DFT results

crystal  space group  system  theory  remark  result
diamond-cubic germanium  -  F$_\text{Ge}$ defect  DD-RSH-CAM  this charge state isn't settled  d$_{min}$(F–Ge), q = 0 1.80 Å; off-center displacement of F (charge state 0) 1.14 Å; d$_{min}$(F–Ge), q = -1 2.00 Å; off-center displacement of F (charge state -1) 1.37 Å; d$_{min}$(F–Ge), q = -2 1.81 Å; off-center displacement of F (charge state -2) 1.40 Å
α-germanium monotelluride  R3m  F$_\text{Te}$ defect  DD-RSH-CAM  -  d$_{min}$(F–Ge), q = +1 1.81 Å; off-center displacement of F (charge state +1) 0.86 Å; d$_{min}$(F–Ge), q = -1 1.80 Å; off-center displacement of F (charge state -1) 1.07 Å
tetragonal germanium oxide  -  F$_\text{i}$ defect  DD-RSH-CAM  -  d$_{min}$(F–Ge), q = +1 1.82 Å; d$_{min}$(F–O), q = -1 2.11 Å
α-GeSe  Pnma  interstitial F  DD-RSH-CAM  this charge state isn't settled  d$_{min}$(F–Ge), q = +1 1.72 Å; d$_{min}$(F–Ge), q = -1 1.77 Å